Calculated properties

When the etch step (*O)SiF3 + Cl2(g) → *OCl + SiClF3(g) (Cl2 breaking the last Si-O back bond; once the site has reacted with 2 HF) on (101) face of α-cristobalite SiO$_{2}$ carrying 4.9 NH$_{2}$ per nm² (1.63 nm² cell) is calculated with HSE06-D3(BJ)//r2SCAN+rVV10 with a CCSD(T) cluster correction (remark: r2SCAN+rVV10 missed its lab check on barriers; a lower path may exist; the surface is metastable, as it has a lower form), the barrier height ΔE‡ above the adsorbed pre-reaction complex is 3.73 eV, the ΔE$_{TS}$ vs. isolated reactants is 3.29 eV and the activation energy of the reverse reaction starting from the adsorbed products is 1.97 eV.